vdW-DF-C09 gives a (110) film of Co2AlSi (about 8 Å thick (on the ordered crystal's own axes)) (remark: doubtful: a missing or small moment may come from starting with too little spin, or none) a near-Fermi-level density of states (DOS, window half-width ≈ 0.2 eV) of 0.871 states/eV per atom.

HSE gives tetragonal TiMnAl₂ (space group #123) a near-Fermi-level density of states (DOS, window half-width ≈ 0.2 eV) of 0.390 states/eV per atom, a spin polarisation of the electronic states near the Fermi level of -40.39 % and a maximum atom-resolved spin moment of 3.686 μ_B.

HSE gives the (010) surface plane of orthorhombic FeCo₆Ga₅ (space group #65) (6.0 Å thick film) (remark: doubtful: the cells may be in different spin or electronic states, so their differences needn't come from the stated change) a near-Fermi-level density of states (DOS, window half-width ≈ 0.2 eV) of 0.274 states/eV per atom, a spin polarisation of the electronic states near the Fermi level of 6.18 % and a maximum atom-resolved spin moment of 3.162 μ_B.

HSE predicts that the (101̄1) surface plane of rhombohedral Ca₄Au₂Ge (space group #166) (8.6 Å thick film) has a near-Fermi-level density of states (DOS, window half-width ≈ 0.2 eV) of 0.298 states/eV per atom.

GGA-PBEsol predicts that the (010) surface plane of monoclinic La₆P₅S (space group #12) (6.3 Å thick film) has a near-Fermi-level density of states (DOS, window half-width ≈ 0.2 eV) of 0.535 states/eV per atom.

r2SCAN+SOC predicts that the (101) surface plane of tetragonal Ti₃Mo₂Zn (space group #123) (12.0 Å thick film) (remark: doubtful: the average over energy may be far from the value at the Fermi level itself, and can even change the other way) has a near-Fermi-level density of states (DOS, window half-width ≈ 0.2 eV) of 1.022 states/eV per atom.

r2SCAN+D4 gives the (111) surface plane of cubic Ag₃ZnIn₈ (space group #221) (3.8 Å thick film) (remark: doubtful) a near-Fermi-level density of states (DOS, window half-width ≈ 0.2 eV) of 0.201 states/eV per atom.

rev-vdW-DF2 predicts that trigonal ScAl₂Si₂ (space group #164) has a near-Fermi-level density of states (DOS, window half-width ≈ 0.2 eV) of 0.372 states/eV per atom.

HSE gives the (110) surface plane of tetragonal CaPb (space group #123) (15.1 Å thick film) a near-Fermi-level density of states (DOS, window half-width ≈ 0.2 eV) of 0.440 states/eV per atom.

MVS gives a (001) film of AuIn (about 13 Å thick, with Sn for the outermost In) (remark: doubtful) a near-Fermi-level density of states (DOS, window half-width ≈ 0.2 eV) of 0.388 states/eV per atom.

r²SCAN gives the (112̄0) surface plane of hexagonal TiSe (space group #187) (10.1 Å thick film) a near-Fermi-level density of states (DOS, window half-width ≈ 0.2 eV) of 0.515 states/eV per atom.

r²SCAN predicts that the (100) surface plane of orthorhombic Zr₃CP (space group #63) (6.9 Å thick film) has a near-Fermi-level density of states (DOS, window half-width ≈ 0.2 eV) of 0.718 states/eV per atom.

GGA-PBEsol predicts that the (110) surface plane of tetragonal LaYAu₄ (space group #123) (10.6 Å thick film) has a near-Fermi-level density of states (DOS, window half-width ≈ 0.2 eV) of 0.478 states/eV per atom.

HISS gives tetragonal Co₄ZnGa₃ (space group #123) a near-Fermi-level density of states (DOS, window half-width ≈ 0.2 eV) of 0.168 states/eV per atom.

optB88-vdW predicts that the (11-20) surface of TaWMo2P4 (space group P3m1) (8.1 Å film) has a near-Fermi-level density of states (DOS, window half-width ≈ 0.2 eV) of 0.825 states/eV per atom.

DFT-LDA gives the (010) surface of Sc3Cu (space group Immm) (4.8 Å film) a near-Fermi-level density of states (DOS, window half-width ≈ 0.2 eV) of 2.064 states/eV per atom.